Q: What does PET-OMAD-S (machine-learned potential) give for mu-Nb7Co6 (under an applied pressure of 16 GPa)?
A: The V/N is 12.9 Å³/atom.